Compound, Symmetry, System, Method, Remark, Diffusion activation energy at constant vacancy concentration [eV]
OsAl, Pm-3m, "Ta migration by the vacancy mechanism, starting from Ta on Os's site and a vacancy of Os, whose lowest pair has Ta moved to Al's site", PBEsol on r2SCAN geometries, the same calculation in r2SCAN missed its lab check; an upper bound, 2.72
iridium monosilicide, "Pnma, orthorhombic", "Fe diffusion by exchange with a vacancy, at an Ir lattice site with a paired Ir vacancy, cell axes ordered b < a < c", optB86b-vdW on r2SCAN geometries, the same calculation in r2SCAN missed its lab check; an upper bound, 2.52
dinickel silicide, "Pnma, orthorhombic", "Os diffusion by exchange with a vacancy, at a Ni lattice site with a paired Ni vacancy, cell axes ordered b < a < c", RPBE on r2SCAN geometries, the same calculation in r2SCAN missed its lab check, 1.42
NbB2, P6/mmm, "Cr migration by the vacancy mechanism, on Nb's site, paired with a vacancy of Nb", optB86b-vdW on r2SCAN geometries, the same calculation in r2SCAN missed its lab check, 5.17